Calculated properties

compound  space group  case  method  calculated largest E_g near the Fermi energy [eV]  calculated energy gap between occupied and unoccupied states [eV]
HgCd4S2Se3  Cm, monoclinic  Se_i[0] center, supercell size: 30 atoms  HLE17  1.081  1.081